First-principles data

## chalcopyrite magnesium germanium arsenide, point defect Mo(Ge), substituted fraction x = 1/8
LAK results
remark: doubtful: it includes the strain energy of another functional's geometry
energy of substitution: 1.51 eV